Simulation summary

1. GaN with dual cation substitution by Be (8.33%) and Ge (8.33%) in the layered-hexagonal (h-BN-type) phase, layers held planar, stress-free, one quasi-random Ga40Be4Ge4N48 cell: DFT (r2SCAN) (remark: not checked against measurements) lattice parameter a 3.250 Å, c 4.795 Å
2. polar o-HfO2 with 3.12% of the cations replaced by Be and 1.56% of the O sites left vacant as compensation, (111) film at -2% biaxial strain, one quasi-random Hf31BeO63 cell: DFT (LDA) (remark: not checked against measurements) lattice parameter a 5.142 Å, cell parameter b 4.953 Å, c 4.944 Å
3. Al/H co-substituted polar orthorhombic HfO2, Al at 3.12% of the cation sublattice and H at 1.56% of the anion sublattice, stress-free, one quasi-random Hf31AlO63H cell: hybrid DFT (HSE06) (remark: not checked against measurements) lattice parameter a 5.244 Å, cell parameter b 5.020 Å, c 5.044 Å
4. anatase TiO2 co-doped with 1 Y and 1 V on Ti sites per 16 formula units, lowest arrangement found, stress-free, space group P1, the ideal anatase cell's axes a ≤ b: DFT (LDA) (remark: not checked against measurements) lattice parameter a 3.748 Å, unit-cell edge length b 3.755 Å, lattice constant c 9.658 Å, cell volume per formula unit 33.98 Å^3, largest departure of a unit-cell angle from 90° 0.8 deg
5. GaN with dual cation substitution by Ca (16.7%) and Si (16.7%) in the layered-hexagonal (h-BN-type) phase, layers held planar, clamped to the wurtzite phase's (0001) plane at +2% biaxial strain, one quasi-random Ga32Ca8Si8N48 cell: DFT (LDA) (remark: not checked against measurements) lattice parameter a 3.272 Å, c 4.780 Å
6. perovskite superlattice with BaTiO3 and BaZrO3 layered parallel to the (110) plane, 2 and 2 cation planes in turn, stress-free, space group Pma2, pseudocubic axes a ≤ b: DFT (PBEsol) (remark: not checked against measurements) lattice parameter a 4.059 Å, unit-cell edge length b 4.059 Å, lattice constant c 4.158 Å, cell volume per formula unit 68.51 Å^3, average cation–anion–cation bond angle between linked octahedra 175.4 deg, largest departure of a unit-cell angle from 90° 0.1 deg
7. AlN with dual cation substitution by Be (4.17%) and Ge (4.17%) in the layered-hexagonal (h-BN-type) phase, layers held planar, stress-free, one quasi-random Al44Be2Ge2N48 cell: DFT (r2SCAN) (remark: not checked against measurements) lattice parameter a 3.274 Å, c 4.176 Å
8. sphalerite-structure ZnO:Co (16.7 at.% of cations), stress-free, one quasi-random Zn40Co8O48 cell: DFT (r2SCAN) (remark: not checked against measurements; an electronic state is unsure) lattice parameter a 4.552 Å